At the GGA-PBEsol level, the (100) surface of intermetallic NbMo2 (#69) (4.8 Å slab) shows a density of states within about 0.2 eV of the Fermi level of 1.349 states/eV per atom.